{"formula": "K3Ca2F7", "sg": "I4/mmm", "xc": "r2SCAN+D3(BJ)-ATM", "remark": "without LO-TO splitting", "highest Γ-point phonon frequency [cm-1]": 463}